Calculated properties

1. BaIrF6 (R-3m), +1.5% biaxial strain in the (11-20) plane, other dimensions held: SevenNet-l3i5 (machine-learned potential) lowest optical phonon at the zone centre (negative if imaginary) 29.01 cm⁻¹
2. AgAuO2 (Cmcm, no. 63): PBEsol (remark: doubtful: it relaxed to a cell whose proportions differ from the given one's by over 8%) lowest optical phonon at the zone centre (negative if imaginary) 25.03 cm⁻¹
3. CoSi2WZr (I-4m2, no. 119), (110)-plane biaxial strain: -1.5%: HSE06 net moment 0.5 μB/atom
4. Hf2S3Se (C2/m, no. 12): HSE06+D3(BJ) volume 22 Å³/atom
5. Cu2Ga2MgTi (P-3m1, no. 164): r2SCAN+D3(BJ)-ATM+SOC energy of formation -0.3 eV/atom
6. In4N2PSb (P3m1, no. 156), -3% biaxial strain in (0001), no Poisson relaxation: r²SCAN (remark: doubtful: the k-mesh, or the interpolation on it, may be too coarse) longest distance from In to its first shell of neighbours 2.701 Å
7. MgO3Si (R32, no. 155): HSE06 mean electron mass 0.39 m_e
8. As4Be2SiSn (I-4, no. 82), (110)-plane biaxial strain: -0.8%: PBEsol (remark: without LO-TO splitting) top optical phonon 574 cm-1
9. MoReS3Se (P3m1, no. 156): r2SCAN+D3(BJ) (remark: without LO-TO splitting) top optical phonon 463 cm-1
10. 2H-CSi, (11-20)-plane biaxial strain: +0.75%: DD-r2SCANH theoretical smallest direct gap 5.384 eV; vs experiment: unstrained CSi (cubic, F-43m): smallest direct gap = 6.0 eV (300 K)
11. C4La4OS3 (Cm, no. 8): MACE-MPA-0+D3(BJ) (machine-learned potential) shear modulus (Hill average) 20.22 GPa, Young's modulus (Hill average) 55.63 GPa, highest zone-centre vibration of the computed cell 1821 cm⁻¹, Poisson's ratio (Hill average) 0.375, longitudinal speed of sound in a polycrystal 4.639 km/s, transverse speed of sound in a polycrystal 2.072 km/s
12. Ga2Zn (C2/m, no. 12): PBEsol energy of formation 0.0 eV/atom